The reaction [C11H19O2]* + Mo(CO)6 → [C11H19O2]Mo(CO)5* + CO at a full inhibitor layer of 2,2,6,6-tetramethyl-3,5-heptanedione (enol) (bound by Hthd + OH* → C11H19O2* + H2O; 1.4 per nm²) on a-SiO2 with a surface OH coverage of 4.1 per nm² (at a gas pressure of 10 Pa, in a 1.45 nm² simulation cell) was studied in transition-state theory on rev-vdW-DF2//r2SCAN+rVV10 (remark: not checked against measurements; an unconfirmed saddle; one patch of a glass that a learned potential made; the reference layer relaxed to a lower form; the slab has a lower form; with estimated vibrations), where its log10 of the site-normalised net rate (s⁻¹) at 150 °C, parallel reactions not considered equals -20.2, its log10 of the site-normalised net rate (s⁻¹) at 250 °C, parallel reactions not considered equals -16.4 and its log10 of the site-normalised net rate (s⁻¹) at 350 °C, parallel reactions not considered equals -13.8.
Within transition-state theory on r2SCAN+rVV10, the reaction [C4H12NSi]* + Ru(tmm)(CO)3 → [C4H12NSi]Ru(tmm)(CO)2* + CO (Ru(tmm)(CO)3 = tricarbonyl(trimethylenemethane)ruthenium) at a full inhibitor layer of bis(dimethylamino)dimethylsilane (bound by SiMe2(NMe2)2 + H* → SiC4H12N* + C2H7N; 2.0 per nm²) on OH- and NH-terminated β-Si3N4(0001) (6.0 OH/nm², 6.0 NH/nm²) (at a gas pressure of 10 Pa, in a 1.50 nm² simulation cell) (remark: not checked against measurements; an unconfirmed saddle; the slab has a lower form; with estimated vibrations) is found to have a log10 of the site-normalised net rate (s⁻¹) at 150 °C, parallel reactions not considered of -19.2, a log10 of the site-normalised net rate (s⁻¹) at 250 °C, parallel reactions not considered of -15.7 and a log10 of the site-normalised net rate (s⁻¹) at 350 °C, parallel reactions not considered of -13.3.
Within transition-state theory on rev-vdW-DF2//r2SCAN+rVV10, the reaction Mo(NtBu)2(NMe2)2 → Mo(NtBu)2(NMe2)* + NMe2* (Mo(NtBu)2(NMe2)2 = bis(tert-butylimido)bis(dimethylamido)molybdenum) at a full inhibitor layer of acetic acid (bound by AcOH → C2H3O2* + ½ H2; 7.4 per nm²), less one molecule per cell, on clean W(110) (at a gas pressure of 10 Pa, in a 1.48 nm² simulation cell) (remark: not checked against measurements; from a constrained structure, not a true saddle; the final products' energy is unknown; the inhibitors move aside, over an unknown barrier; with estimated vibrations) is found to have a log10 of the site-normalised net rate (s⁻¹) at 150 °C, parallel reactions not considered of -57.5, a log10 of the site-normalised net rate (s⁻¹) at 250 °C, parallel reactions not considered of -47.8 and a log10 of the site-normalised net rate (s⁻¹) at 350 °C, parallel reactions not considered of -41.2.
The reaction CoCp(CO)2 → C7H4CoO2* + H* (by C-H scission; CoCp(CO)2 = dicarbonyl(cyclopentadienyl)cobalt) at a full inhibitor layer of bis(dimethylamino)dimethylsilane (bound by SiMe2(NMe2)2 → SiC6H17N2* + ½ H2; 1.9 per nm²) on clean Ru(0001) (at a gas pressure of 10 Pa, in a 1.57 nm² simulation cell) was studied in transition-state theory on r2SCAN+rVV10 (remark: not checked against measurements; an unconfirmed saddle; no path to this product was searched; the inhibitors move aside, over an unknown barrier; with estimated vibrations), where its log10 of the site-normalised net rate (s⁻¹) at 150 °C, parallel reactions not considered equals -8.3, its log10 of the site-normalised net rate (s⁻¹) at 250 °C, parallel reactions not considered equals -7.0 and its log10 of the site-normalised net rate (s⁻¹) at 350 °C, parallel reactions not considered equals -6.1.
Within transition-state theory on HSE06-D3(BJ)//r2SCAN+rVV10, the reaction AlMe3 → AlMe2* + Me* (AlMe3 = trimethylaluminium) at a full inhibitor layer of bis(dimethylamino)dimethylsilane (bound by SiMe2(NMe2)2 + H* → SiC4H12N* + C2H7N; 1.8 per nm²) on a-Al2O3 with a surface OH coverage of 7.2 per nm² (at a gas pressure of 10 Pa, in a 1.11 nm² simulation cell) (remark: not checked against measurements; from a constrained structure, not a true saddle; one patch of a glass that a learned potential made; the product can fall back, so it assumes a further step that takes 1 s; the slab has a lower form; the true top may be higher; with estimated vibrations) is found to have a log10 of the site-normalised net rate (s⁻¹) at 150 °C, parallel reactions not considered of -11.9, a log10 of the site-normalised net rate (s⁻¹) at 250 °C, parallel reactions not considered of -9.7 and a log10 of the site-normalised net rate (s⁻¹) at 350 °C, parallel reactions not considered of -10.1.